DFT results

Formula; Functional; Interfacial distance [Å]
Al(111) bonded to LiCl(110); r2SCAN+rVV10; 2.93